Calculated properties

Q: What does r2SCAN meta-GGA give for YLuInF₇ (Amm2)?
A: The lowest q = 0 optical phonon frequency ν_opt (minus sign if imaginary) is -68.83 cm^-1, the average high-frequency dielectric constant is 2.554 and the polarization-averaged long-wavelength refractive index is 1.598.

Task: estimate the r2SCAN meta-GGA result for RbTaSe₂ (P6̄m2).
Answer: lowest q = 0 optical phonon frequency ν_opt (minus sign if imaginary) 73.59 cm^-1, Tr(κL)/3 at 300 K 6.290 W/(m·K), lattice thermal conductivity perpendicular to the c axis at 300 K 7.570 W/(m·K), κL along the c axis at 300 K 3.731 W/(m·K) and average κL at 300 K (isotopically pure) 6.427 W/(m·K)